Simulation summary

r2SCAN meta-GGA run on In2AsN (space group P-4m2), -1% biaxial strain in the (001) plane finished: strain normal to the (001) plane = 1.333 %
DFT (PBE) run on TaSi3C2Ge2 (space group P3m1) finished: density of states within about 0.2 eV of the Fermi level = 0.363 states/eV per atom